Relaxed structures from a DFT study of these cases:
- the etch step (*Si)(*SiH)2SiH + H2O2(g) → (*Si)(*SiH)SiH(OH) + *SiH(OH) (H2O2 breaking the Si-Si chain bond) on Si(110), with one H on each top Si atom
- the etch step H2O2(g) → H2O (near the surface, with no covalent bond to it) + O (on the site's own Si and its neighbour Si), with the surface's Si-Si (the named bond) parted (the first reaction of H2O2 near the Si-Si chain bond of (*Si)(*SiH)2SiH) on Si(110), with one H on each top Si atom

They can include metastable forms, forms that only their symmetry keeps from distorting, and reference structures, such as a clean host or a free molecule. Many lattices were held, and may come from another functional. Learned potentials proposed many of the starting structures, and made any amorphous part.

A slab (26 H, 2 O and 60 Si atoms), relaxed in r2SCAN+rVV10 with the first 24 atoms held:
88
Lattice="11.531 0 0 0 10.8715 0 0 0 25" pbc="T T F"
H 0 0.874 6
H 3.844 0.874 6
H 7.687 0.874 6
H 1.922 3.203 6
H 5.766 3.203 6
H 9.609 3.203 6
H 0 6.309 6
H 3.844 6.309 6
H 7.687 6.309 6
H 1.922 8.639 6
H 5.766 8.639 6
H 9.609 8.639 6
Si 0 0 7.214
Si 3.844 0 7.214
Si 7.687 0 7.214
Si 1.922 4.077 7.214
Si 5.766 4.077 7.214
Si 9.609 4.077 7.214
Si 0 5.436 7.214
Si 3.844 5.436 7.214
Si 7.687 5.436 7.214
Si 1.922 9.513 7.214
Si 5.766 9.513 7.214
Si 9.609 9.513 7.214
Si 0 1.359 9.127
Si 3.843 1.359 9.126
Si 7.687 1.36 9.126
Si 1.922 2.717 9.128
Si 5.765 2.717 9.124
Si 9.61 2.717 9.128
Si -0.001 6.796 9.127
Si 3.843 6.797 9.125
Si 7.688 6.796 9.125
Si 1.921 8.154 9.128
Si 5.766 8.154 9.126
Si 9.609 8.155 9.128
Si 0 0 11.047
Si 3.844 0.001 11.045
Si 7.687 0.002 11.045
Si 1.922 4.077 11.045
Si 5.765 4.077 11.039
Si 9.609 4.077 11.046
Si 0 5.435 11.044
Si 3.843 5.435 11.04
Si 7.687 5.434 11.038
Si 1.922 9.513 11.046
Si 5.766 9.514 11.043
Si 9.608 9.514 11.045
Si 0 1.363 12.964
Si 3.848 1.363 12.962
Si 7.684 1.365 12.961
Si 1.923 2.719 12.966
Si 5.766 2.73 12.962
Si 9.608 2.721 12.968
Si 0 6.795 12.961
Si 3.843 6.791 12.959
Si 7.686 6.792 12.956
Si 1.923 8.152 12.963
Si 5.765 8.151 12.958
Si 9.607 8.151 12.961
Si 1.923 4.089 14.875
Si 5.76 4.08 14.887
Si 9.611 4.088 14.881
Si 0.001 5.431 14.872
Si 3.844 5.43 14.872
Si 7.685 5.421 14.863
Si 1.923 9.522 14.87
Si 5.766 9.522 14.864
Si 9.608 9.522 14.867
Si 0 10.862 14.869
Si 3.844 10.864 14.87
Si 7.687 10.866 14.868
H 3.849 0.86 16.088
H 7.686 0.861 16.086
H 11.53 0.86 16.085
H 1.922 3.22 16.091
H 5.767 3.181 16.074
H 9.608 3.219 16.095
H 0.005 6.307 16.083
H 3.832 6.323 16.07
H 7.702 6.336 16.052
H 5.768 8.647 16.079
H 1.922 8.654 16.087
H 9.604 8.653 16.083
H 6.212 6.103 17.361
O 5.787 5.452 17.944
O 6.922 4.596 18.246
H 7.07 4.826 19.174

A slab (26 H, 2 O and 60 Si atoms), relaxed in r2SCAN+rVV10 with the first 24 atoms held:
88
Lattice="11.531 0 0 0 10.8715 0 0 0 25" pbc="T T F"
H 0 0.874 6
H 3.844 0.874 6
H 7.687 0.874 6
H 1.922 3.203 6
H 5.766 3.203 6
H 9.609 3.203 6
H 0 6.309 6
H 3.844 6.309 6
H 7.687 6.309 6
H 1.922 8.639 6
H 5.766 8.639 6
H 9.609 8.639 6
Si 0 0 7.214
Si 3.844 0 7.214
Si 7.687 0 7.214
Si 1.922 4.077 7.214
Si 5.766 4.077 7.214
Si 9.609 4.077 7.214
Si 0 5.436 7.214
Si 3.844 5.436 7.214
Si 7.687 5.436 7.214
Si 1.922 9.513 7.214
Si 5.766 9.513 7.214
Si 9.609 9.513 7.214
Si 0.003 1.361 9.122
Si 3.846 1.36 9.128
Si 7.683 1.361 9.127
Si 1.925 2.717 9.123
Si 5.764 2.722 9.134
Si 9.609 2.714 9.124
Si 0 6.799 9.123
Si 3.845 6.792 9.134
Si 7.684 6.796 9.121
Si 1.925 8.152 9.128
Si 5.764 8.153 9.128
Si 9.606 8.153 9.123
Si 3.849 0.006 11.05
Si 7.68 0.002 11.046
Si 1.921 4.078 11.036
Si 9.607 4.078 11.035
Si 0 5.435 11.035
Si 7.687 5.436 11.034
Si 1.93 9.513 11.044
Si 9.606 9.521 11.031
Si 0.002 10.862 11.029
Si 5.766 4.08 11.059
Si 3.843 5.434 11.059
Si 5.762 9.507 11.05
Si 11.523 1.348 12.938
Si 1.912 2.702 12.937
Si 9.608 2.707 12.942
Si 0 6.808 12.939
Si 7.698 6.804 12.939
Si 9.614 8.165 12.94
Si 3.847 1.362 12.975
Si 7.678 1.358 12.969
Si 5.759 2.739 12.994
Si 3.851 6.783 12.988
Si 1.928 8.158 12.967
Si 5.769 8.151 12.976
Si 1.823 4.058 14.833
Si 9.64 4.074 14.839
Si 11.5 5.441 14.836
Si 7.792 5.464 14.846
Si 11.523 0 14.854
Si 1.913 9.537 14.872
Si 5.767 9.514 14.887
Si 9.616 9.513 14.857
Si 7.695 10.848 14.875
Si 3.846 10.862 14.881
Si 6.077 3.923 15.018
Si 3.537 5.597 15.007
O 4.805 4.763 15.657
H 6.429 2.89 16.029
H 3.178 6.62 16.027
H 7.724 0.824 16.103
H 3.849 0.867 16.093
H 11.516 0.879 16.062
H 1.826 3.217 16.069
H 9.629 3.226 16.069
H 7.799 6.324 16.064
H 11.521 6.286 16.067
H 5.762 8.635 16.096
H 9.626 8.638 16.068
H 1.884 8.689 16.1
H 5.446 5.385 17.43
O 6.065 5.69 18.107
H 5.76 5.285 18.923

A slab (26 H, 2 O and 60 Si atoms), relaxed in r2SCAN+rVV10 with the first 24 atoms held:
88
Lattice="11.531 0 0 0 10.8715 0 0 0 25" pbc="T T F"
H 0 0.874 6
H 3.844 0.874 6
H 7.687 0.874 6
H 1.922 3.203 6
H 5.766 3.203 6
H 9.609 3.203 6
H 0 6.309 6
H 3.844 6.309 6
H 7.687 6.309 6
H 1.922 8.639 6
H 5.766 8.639 6
H 9.609 8.639 6
Si 0 0 7.214
Si 3.844 0 7.214
Si 7.687 0 7.214
Si 1.922 4.077 7.214
Si 5.766 4.077 7.214
Si 9.609 4.077 7.214
Si 0 5.436 7.214
Si 3.844 5.436 7.214
Si 7.687 5.436 7.214
Si 1.922 9.513 7.214
Si 5.766 9.513 7.214
Si 9.609 9.513 7.214
Si 0 1.358 9.128
Si 3.843 1.359 9.126
Si 7.687 1.36 9.125
Si 1.921 2.717 9.128
Si 5.765 2.717 9.124
Si 9.61 2.717 9.129
Si 3.843 6.797 9.125
Si 7.688 6.796 9.125
Si 11.53 6.796 9.127
Si 1.921 8.154 9.128
Si 5.766 8.153 9.126
Si 9.608 8.155 9.128
Si 0 0 11.048
Si 3.844 0.001 11.045
Si 7.686 0.003 11.044
Si 1.921 4.077 11.045
Si 5.765 4.076 11.039
Si 9.609 4.077 11.046
Si 0 5.435 11.043
Si 3.844 5.434 11.039
Si 7.686 5.434 11.04
Si 1.923 9.513 11.046
Si 5.765 9.514 11.043
Si 9.607 9.515 11.046
Si -0.001 1.362 12.965
Si 3.85 1.365 12.961
Si 7.683 1.366 12.96
Si 1.923 2.719 12.966
Si 5.767 2.733 12.966
Si 9.608 2.722 12.969
Si -0.001 6.796 12.96
Si 3.842 6.791 12.958
Si 7.685 6.79 12.96
Si 1.923 8.152 12.963
Si 5.764 8.15 12.957
Si 9.606 8.151 12.962
Si 1.921 4.09 14.874
Si 5.759 4.084 14.891
Si 9.61 4.09 14.881
Si 0 5.432 14.871
Si 3.842 5.43 14.871
Si 7.684 5.423 14.87
Si 1.924 9.522 14.871
Si 5.765 9.523 14.862
Si 9.607 9.522 14.867
Si 0 10.861 14.87
Si 3.844 10.867 14.87
Si 7.687 10.866 14.866
H -0.001 0.858 16.086
H 3.851 0.862 16.089
H 7.685 0.859 16.085
H 1.919 3.222 16.091
H 5.764 3.18 16.075
H 9.61 3.221 16.096
H 0.007 6.308 16.082
H 3.822 6.328 16.065
H 7.709 6.332 16.061
H 5.767 8.648 16.078
H 1.924 8.656 16.089
H 9.601 8.653 16.084
H 6.144 6.187 17.455
O 5.709 5.445 17.905
O 6.87 4.645 18.264
H 6.823 4.704 19.228

A slab (26 H, 2 O and 60 Si atoms), relaxed in r2SCAN+rVV10 with the first 24 atoms held:
88
Lattice="11.531 0 0 0 10.8715 0 0 0 25" pbc="T T F"
H 0 0.874 6
H 3.844 0.874 6
H 7.687 0.874 6
H 1.922 3.203 6
H 5.766 3.203 6
H 9.609 3.203 6
H 0 6.309 6
H 3.844 6.309 6
H 7.687 6.309 6
H 1.922 8.639 6
H 5.766 8.639 6
H 9.609 8.639 6
Si 0 0 7.214
Si 3.844 0 7.214
Si 7.687 0 7.214
Si 1.922 4.077 7.214
Si 5.766 4.077 7.214
Si 9.609 4.077 7.214
Si 0 5.436 7.214
Si 3.844 5.436 7.214
Si 7.687 5.436 7.214
Si 1.922 9.513 7.214
Si 5.766 9.513 7.214
Si 9.609 9.513 7.214
Si 0.003 1.36 9.123
Si 3.846 1.359 9.127
Si 7.683 1.36 9.127
Si 1.925 2.716 9.123
Si 5.764 2.721 9.132
Si 9.609 2.714 9.124
Si -0.001 6.799 9.123
Si 3.845 6.792 9.134
Si 7.685 6.796 9.122
Si 1.925 8.152 9.127
Si 5.764 8.153 9.127
Si 9.606 8.153 9.123
Si 3.849 0.004 11.049
Si 7.681 0.001 11.045
Si 1.921 4.078 11.037
Si 9.607 4.078 11.036
Si 0 5.434 11.034
Si 7.687 5.436 11.036
Si 1.931 9.511 11.045
Si 5.763 9.507 11.05
Si 9.606 9.521 11.031
Si 0.003 10.861 11.031
Si 5.765 4.079 11.055
Si 3.843 5.434 11.059
Si 11.523 1.348 12.939
Si 1.911 2.703 12.938
Si 9.608 2.709 12.943
Si 0 6.805 12.94
Si 7.698 6.802 12.943
Si 9.614 8.163 12.941
Si 3.846 1.362 12.972
Si 7.678 1.359 12.966
Si 5.758 2.738 12.987
Si 3.853 6.779 12.991
Si 5.769 8.15 12.975
Si 1.929 8.153 12.967
Si 1.823 4.059 14.836
Si 9.64 4.073 14.843
Si 11.499 5.441 14.838
Si 7.791 5.462 14.852
Si 1.912 9.535 14.871
Si 5.766 9.518 14.882
Si 9.615 9.513 14.856
Si 7.695 10.85 14.871
Si 3.844 10.862 14.877
Si 11.523 10.87 14.854
Si 6.083 3.915 15.013
Si 3.544 5.59 15.013
O 4.805 4.742 15.656
H 6.441 2.873 16.012
H 3.195 6.615 16.034
H 7.725 0.822 16.102
H 3.846 0.865 16.09
H 11.518 0.875 16.064
H 1.826 3.217 16.071
H 9.631 3.223 16.072
H 7.798 6.321 16.07
H 11.522 6.289 16.068
H 5.763 8.643 16.094
H 9.621 8.641 16.069
H 1.886 8.688 16.1
H 5.525 5.118 17.505
O 6.232 5.235 18.154
H 6.006 4.643 18.877

A slab (26 H, 2 O and 60 Si atoms), relaxed in r2SCAN+rVV10 with the first 24 atoms held:
88
Lattice="11.531 0 0 0 10.8715 0 0 0 25" pbc="T T F"
H 0 0.874 6
H 3.844 0.874 6
H 7.687 0.874 6
H 1.922 3.203 6
H 5.766 3.203 6
H 9.609 3.203 6
H 0 6.309 6
H 3.844 6.309 6
H 7.687 6.309 6
H 1.922 8.639 6
H 5.766 8.639 6
H 9.609 8.639 6
Si 0 0 7.214
Si 3.844 0 7.214
Si 7.687 0 7.214
Si 1.922 4.077 7.214
Si 5.766 4.077 7.214
Si 9.609 4.077 7.214
Si 0 5.436 7.214
Si 3.844 5.436 7.214
Si 7.687 5.436 7.214
Si 1.922 9.513 7.214
Si 5.766 9.513 7.214
Si 9.609 9.513 7.214
Si 0 1.36 9.127
Si 3.843 1.36 9.125
Si 7.687 1.36 9.124
Si 1.922 2.718 9.128
Si 5.765 2.718 9.126
Si 9.609 2.718 9.127
Si 0 6.795 9.126
Si 3.844 6.795 9.127
Si 7.687 6.795 9.127
Si 1.922 8.152 9.126
Si 5.765 8.154 9.128
Si 9.61 8.152 9.126
Si 1.923 4.079 11.045
Si 5.765 4.078 11.044
Si 9.608 4.079 11.044
Si 0 5.435 11.043
Si 3.846 5.439 11.047
Si 7.685 5.438 11.046
Si 1.922 9.51 11.044
Si 5.765 9.512 11.047
Si 9.61 9.51 11.043
Si 0 10.87 11.043
Si 3.843 10.869 11.038
Si 7.688 10.868 11.037
Si 0 1.357 12.961
Si 3.841 1.355 12.954
Si 7.689 1.359 12.95
Si 1.922 2.716 12.96
Si 5.764 2.713 12.958
Si 9.61 2.716 12.959
Si 0.001 6.791 12.961
Si 3.85 6.801 12.966
Si 7.68 6.801 12.965
Si 1.921 8.15 12.962
Si 9.61 8.148 12.961
Si 5.766 8.174 12.98
Si 1.923 4.083 14.869
Si 5.765 4.083 14.865
Si 9.609 4.084 14.867
Si 0.001 5.424 14.871
Si 3.844 5.426 14.871
Si 7.687 5.426 14.87
Si 1.92 9.517 14.869
Si 5.763 9.54 14.906
Si 9.613 9.516 14.867
Si 0.001 10.86 14.869
Si 3.832 10.867 14.867
Si 7.697 10.861 14.855
H 7.76 0.911 16.036
H 3.763 0.901 16.053
H 11.528 0.859 16.083
H 1.928 3.212 16.084
H 5.768 3.206 16.079
H 9.606 3.212 16.081
H -0.001 6.296 16.085
H 3.85 6.291 16.09
H 7.683 6.293 16.087
H 1.924 8.648 16.084
H 9.603 8.648 16.084
H 5.769 8.652 16.104
O 5.613 0.314 17.719
H 5.225 1.199 17.776
H 7.475 0.554 17.869
O 6.79 0.473 18.554

A slab (26 H, 2 O and 60 Si atoms), relaxed in r2SCAN+rVV10 with the first 24 atoms held:
88
Lattice="11.531 0 0 0 10.8715 0 0 0 25" pbc="T T F"
H 0 0.874 6
H 3.844 0.874 6
H 7.687 0.874 6
H 1.922 3.203 6
H 5.766 3.203 6
H 9.609 3.203 6
H 0 6.309 6
H 3.844 6.309 6
H 7.687 6.309 6
H 1.922 8.639 6
H 5.766 8.639 6
H 9.609 8.639 6
Si 0 0 7.214
Si 3.844 0 7.214
Si 7.687 0 7.214
Si 1.922 4.077 7.214
Si 5.766 4.077 7.214
Si 9.609 4.077 7.214
Si 0 5.436 7.214
Si 3.844 5.436 7.214
Si 7.687 5.436 7.214
Si 1.922 9.513 7.214
Si 5.766 9.513 7.214
Si 9.609 9.513 7.214
Si 0 1.359 9.126
Si 3.844 1.359 9.127
Si 7.688 1.359 9.126
Si 1.922 2.717 9.127
Si 5.765 2.717 9.125
Si 9.61 2.717 9.126
Si 0 6.796 9.126
Si 3.844 6.796 9.126
Si 7.687 6.796 9.126
Si 1.922 8.153 9.127
Si 5.766 8.154 9.127
Si 9.609 8.153 9.127
Si 7.688 0 11.044
Si 1.921 4.078 11.044
Si 5.766 4.079 11.04
Si 9.609 4.078 11.04
Si 0 5.436 11.043
Si 3.843 5.437 11.044
Si 7.688 5.436 11.044
Si 1.922 9.514 11.043
Si 5.768 9.512 11.046
Si 9.608 9.511 11.046
Si -0.001 10.87 11.044
Si 3.845 10.87 11.044
Si 3.843 1.359 12.961
Si 7.69 1.362 12.962
Si 11.529 1.361 12.96
Si 1.921 2.717 12.962
Si 5.765 2.715 12.954
Si 9.611 2.723 12.959
Si -0.001 6.797 12.961
Si 3.844 6.802 12.96
Si 7.687 6.781 12.971
Si 9.604 8.149 12.963
Si 1.92 8.157 12.962
Si 5.771 8.151 12.964
Si 1.92 4.088 14.867
Si 5.764 4.093 14.854
Si 9.617 4.082 14.874
Si 0.001 5.431 14.869
Si 3.841 5.431 14.864
Si 7.695 5.422 14.895
Si 1.919 9.524 14.871
Si 5.766 9.521 14.872
Si 9.607 9.519 14.87
Si 3.843 10.862 14.869
Si 7.687 10.864 14.87
Si 11.526 10.864 14.869
H 3.841 0.864 16.082
H 7.688 0.867 16.085
H 11.517 0.865 16.083
H 1.924 3.218 16.083
H 5.725 3.197 16.057
H 9.657 3.184 16.066
H 0.002 6.301 16.085
H 3.849 6.294 16.085
H 7.679 6.319 16.084
H 1.92 8.653 16.085
H 5.766 8.653 16.089
H 9.607 8.652 16.088
H 5.948 4.115 17.786
O 7.832 4.088 17.791
H 8.078 3.255 18.219
O 6.583 4.389 18.468

A slab (26 H, 2 O and 60 Si atoms), relaxed in r2SCAN+rVV10 with the first 24 atoms held:
88
Lattice="11.531 0 0 0 10.8715 0 0 0 25" pbc="T T F"
H 0 0.874 6
H 3.844 0.874 6
H 7.687 0.874 6
H 1.922 3.203 6
H 5.766 3.203 6
H 9.609 3.203 6
H 0 6.309 6
H 3.844 6.309 6
H 7.687 6.309 6
H 1.922 8.639 6
H 5.766 8.639 6
H 9.609 8.639 6
Si 0 0 7.214
Si 3.844 0 7.214
Si 7.687 0 7.214
Si 1.922 4.077 7.214
Si 5.766 4.077 7.214
Si 9.609 4.077 7.214
Si 0 5.436 7.214
Si 3.844 5.436 7.214
Si 7.687 5.436 7.214
Si 1.922 9.513 7.214
Si 5.766 9.513 7.214
Si 9.609 9.513 7.214
Si 0 1.359 9.127
Si 3.844 1.359 9.127
Si 7.687 1.359 9.126
Si 1.922 2.717 9.127
Si 5.765 2.717 9.126
Si 9.609 2.716 9.125
Si 0 6.796 9.126
Si 3.843 6.796 9.127
Si 7.687 6.797 9.124
Si 1.922 8.154 9.128
Si 5.765 8.154 9.127
Si 9.609 8.154 9.127
Si 3.845 0 11.046
Si 7.686 0 11.044
Si 1.922 4.077 11.044
Si 5.765 4.078 11.042
Si 9.608 4.079 11.038
Si 0 5.435 11.043
Si 3.843 5.436 11.044
Si 7.686 5.436 11.039
Si 1.922 9.513 11.046
Si 5.765 9.512 11.046
Si 9.608 9.512 11.045
Si -0.001 10.87 11.044
Si 3.846 1.363 12.963
Si 7.683 1.364 12.959
Si 11.529 1.362 12.96
Si 1.922 2.717 12.963
Si 5.765 2.728 12.965
Si 9.607 2.72 12.953
Si -0.001 6.796 12.961
Si 3.844 6.792 12.965
Si 7.686 6.784 12.962
Si 5.767 8.149 12.962
Si 9.605 8.148 12.961
Si 1.923 8.152 12.963
Si 1.923 4.084 14.871
Si 5.765 4.082 14.887
Si 9.605 4.094 14.856
Si 0.002 5.426 14.869
Si 3.845 5.425 14.876
Si 7.681 5.432 14.886
Si 1.922 9.523 14.868
Si 5.764 9.52 14.869
Si 9.609 9.519 14.866
Si -0.001 10.863 14.867
Si 3.844 10.865 14.871
Si 7.687 10.86 14.861
H 3.846 0.862 16.088
H 7.685 0.856 16.08
H 11.528 0.86 16.083
H 1.916 3.212 16.085
H 5.762 3.192 16.084
H 9.64 3.189 16.052
H 3.836 6.3 16.088
H 7.696 6.35 16.062
H 11.523 6.293 16.087
H 1.919 8.654 16.085
H 5.768 8.653 16.087
H 9.604 8.653 16.085
H 8.34 2.6 17.359
O 7.649 4.266 17.903
O 7.841 2.85 18.155
H 8.298 4.646 18.513

A slab (26 H, 2 O and 60 Si atoms), relaxed in r2SCAN+rVV10 with the first 24 atoms held:
88
Lattice="11.531 0 0 0 10.8715 0 0 0 25" pbc="T T F"
H 0 0.874 6
H 3.844 0.874 6
H 7.687 0.874 6
H 1.922 3.203 6
H 5.766 3.203 6
H 9.609 3.203 6
H 0 6.309 6
H 3.844 6.309 6
H 7.687 6.309 6
H 1.922 8.639 6
H 5.766 8.639 6
H 9.609 8.639 6
Si 0 0 7.214
Si 3.844 0 7.214
Si 7.687 0 7.214
Si 1.922 4.077 7.214
Si 5.766 4.077 7.214
Si 9.609 4.077 7.214
Si 0 5.436 7.214
Si 3.844 5.436 7.214
Si 7.687 5.436 7.214
Si 1.922 9.513 7.214
Si 5.766 9.513 7.214
Si 9.609 9.513 7.214
Si 0 1.359 9.126
Si 3.844 1.36 9.127
Si 7.687 1.359 9.127
Si 1.922 2.717 9.127
Si 5.766 2.718 9.128
Si 9.61 2.716 9.126
Si 0 6.796 9.127
Si 3.844 6.796 9.124
Si 7.688 6.796 9.124
Si 1.922 8.154 9.127
Si 5.766 8.153 9.126
Si 9.609 8.154 9.127
Si 0.001 -0.001 11.043
Si 3.845 0.003 11.047
Si 7.686 0.002 11.046
Si 1.922 4.075 11.044
Si 5.765 4.076 11.046
Si 9.61 4.075 11.043
Si 0.001 5.433 11.043
Si 3.844 5.433 11.038
Si 7.688 5.432 11.037
Si 1.923 9.515 11.045
Si 5.765 9.514 11.044
Si 9.608 9.515 11.044
Si 0.001 1.356 12.962
Si 3.85 1.365 12.966
Si 7.681 1.365 12.965
Si 1.922 2.715 12.964
Si 5.766 2.737 12.979
Si 9.61 2.713 12.961
Si 0.001 6.793 12.96
Si 3.841 6.79 12.955
Si 7.689 6.794 12.95
Si 5.764 8.147 12.957
Si 1.922 8.151 12.96
Si 9.611 8.152 12.959
Si 1.92 4.082 14.871
Si 5.762 4.102 14.906
Si 9.614 4.081 14.867
Si 0.001 5.425 14.869
Si 3.833 5.432 14.869
Si 7.696 5.425 14.855
Si 1.923 9.518 14.869
Si 5.766 9.519 14.863
Si 9.61 9.519 14.867
Si 0.001 10.86 14.871
Si 3.844 10.862 14.872
Si 7.688 10.862 14.869
H 7.754 6.341 16.041
H -0.001 0.859 16.085
H 3.85 0.853 16.091
H 7.684 0.857 16.086
H 1.924 3.213 16.086
H 5.772 3.21 16.1
H 9.603 3.214 16.083
H 3.771 6.34 16.054
H 11.529 6.298 16.082
H 1.925 8.647 16.083
H 5.769 8.643 16.079
H 9.607 8.648 16.082
O 5.606 5.717 17.713
H 5.311 6.64 17.716
H 7.482 5.823 17.851
O 6.796 5.799 18.539

A slab (26 H, 2 O and 60 Si atoms), relaxed in r2SCAN+rVV10 with the first 24 atoms held:
88
Lattice="11.531 0 0 0 10.8715 0 0 0 22.5" pbc="T T F"
H 0 0.874 6
H 3.844 0.874 6
H 7.687 0.874 6
H 1.922 3.203 6
H 5.766 3.203 6
H 9.609 3.203 6
H 0 6.309 6
H 3.844 6.309 6
H 7.687 6.309 6
H 1.922 8.639 6
H 5.766 8.639 6
H 9.609 8.639 6
Si 0 0 7.214
Si 3.844 0 7.214
Si 7.687 0 7.214
Si 1.922 4.077 7.214
Si 5.766 4.077 7.214
Si 9.609 4.077 7.214
Si 0 5.436 7.214
Si 3.844 5.436 7.214
Si 7.687 5.436 7.214
Si 1.922 9.513 7.214
Si 5.766 9.513 7.214
Si 9.609 9.513 7.214
Si 0.009 1.368 9.119
Si 3.844 1.36 9.126
Si 7.686 1.363 9.123
Si 1.927 2.724 9.124
Si 5.767 2.722 9.133
Si 9.609 2.716 9.127
Si 3.845 6.797 9.129
Si 7.686 6.79 9.137
Si 11.525 6.789 9.123
Si 1.914 8.143 9.118
Si 5.768 8.15 9.123
Si 9.609 8.154 9.127
Si 0.013 0.019 11.037
Si 7.688 0 11.033
Si 1.928 4.085 11.041
Si 9.603 4.076 11.045
Si 3.848 5.44 11.05
Si 11.523 5.431 11.041
Si 1.912 9.488 11.038
Si 5.766 9.512 11.034
Si 9.627 9.542 11.025
Si 3.826 10.838 11.019
Si 5.762 4.082 11.058
Si 7.691 5.438 11.067
Si 3.815 1.294 12.94
Si 0 1.405 12.943
Si 7.676 1.358 12.949
Si 5.731 2.665 12.932
Si 1.925 8.105 12.946
Si 9.63 8.213 12.948
Si 1.94 2.725 12.951
Si 9.58 2.739 12.976
Si 3.884 6.777 12.984
Si 7.717 6.84 12.956
Si 11.513 6.792 12.952
Si 5.783 8.161 12.955
Si 0.036 0.044 14.836
Si 1.929 4.112 14.844
Si 0.003 5.407 14.844
Si 1.884 9.47 14.837
Si 9.588 4.099 14.893
Si 3.876 5.428 14.914
Si 5.768 9.499 14.874
Si 9.642 9.605 14.862
Si 3.811 10.777 14.854
Si 7.672 10.868 14.853
Si 5.248 3.535 15.051
Si 8.171 5.964 15.088
H 4.272 2.556 15.587
H 9.155 6.946 15.603
H 3.748 0.681 16.125
H 0.082 0.896 16.064
H 7.657 0.871 16.077
H 1.893 3.25 16.064
H 9.608 3.239 16.116
H 0.035 6.268 16.065
H 3.86 6.263 16.148
H 1.843 8.621 16.066
H 5.796 8.627 16.084
H 9.694 8.837 16.136
O 6.497 3.486 16.166
O 6.918 6.024 16.154
H 6.829 2.603 16.376
H 6.75 5.167 16.579

A slab (26 H, 2 O and 60 Si atoms), relaxed in r2SCAN+rVV10 with the first 24 atoms held:
88
Lattice="11.531 0 0 0 10.8715 0 0 0 22.5" pbc="T T F"
H 0 0.874 6
H 3.844 0.874 6
H 7.687 0.874 6
H 1.922 3.203 6
H 5.766 3.203 6
H 9.609 3.203 6
H 0 6.309 6
H 3.844 6.309 6
H 7.687 6.309 6
H 1.922 8.639 6
H 5.766 8.639 6
H 9.609 8.639 6
Si 0 0 7.214
Si 3.844 0 7.214
Si 7.687 0 7.214
Si 1.922 4.077 7.214
Si 5.766 4.077 7.214
Si 9.609 4.077 7.214
Si 0 5.436 7.214
Si 3.844 5.436 7.214
Si 7.687 5.436 7.214
Si 1.922 9.513 7.214
Si 5.766 9.513 7.214
Si 9.609 9.513 7.214
Si 3.845 1.362 9.124
Si 7.687 1.359 9.126
Si 11.522 1.368 9.12
Si 1.921 2.715 9.129
Si 5.764 2.721 9.133
Si 9.603 2.723 9.123
Si 0.007 6.791 9.123
Si 3.845 6.792 9.133
Si 7.688 6.798 9.13
Si 9.619 8.145 9.12
Si 1.923 8.155 9.127
Si 5.764 8.151 9.124
Si 3.843 0.002 11.038
Si 11.519 0.025 11.042
Si 1.928 4.076 11.048
Si 9.604 4.085 11.038
Si 0.007 5.43 11.039
Si 7.683 5.439 11.049
Si 1.902 9.546 11.022
Si 5.765 9.512 11.037
Si 9.62 9.489 11.041
Si 7.706 10.839 11.022
Si 5.77 4.079 11.057
Si 3.84 5.435 11.057
Si 7.725 1.305 12.937
Si 0.015 1.414 12.948
Si 3.87 1.371 12.949
Si 5.819 2.679 12.942
Si 3.791 6.837 12.941
Si 5.741 8.145 12.95
Si 9.596 8.101 12.948
Si 1.885 8.21 12.938
Si 9.603 2.727 12.951
Si 1.967 2.754 12.992
Si 0.007 6.787 12.952
Si 7.644 6.761 12.994
Si 11.496 0.044 14.836
Si 9.606 4.103 14.849
Si 0.004 5.409 14.85
Si 5.765 9.523 14.846
Si 9.646 9.471 14.836
Si 3.845 10.866 14.846
Si 1.966 4.112 14.922
Si 7.645 5.401 14.924
Si 1.882 9.595 14.851
Si 7.729 10.793 14.852
Si 6.193 3.564 15.087
Si 3.415 5.951 15.084
H 7.125 2.575 15.689
H 2.482 6.937 15.69
O 4.822 3.492 16.02
O 4.788 6.024 16.016
H 7.777 0.696 16.122
H 3.857 0.84 16.088
H 11.456 0.886 16.07
H 1.915 3.246 16.136
H 9.644 3.227 16.059
H 7.697 6.267 16.138
H 11.497 6.285 16.06
H 9.685 8.629 16.07
H 5.753 8.678 16.088
H 1.834 8.82 16.121
H 4.529 2.585 16.183
H 5.08 6.932 16.177
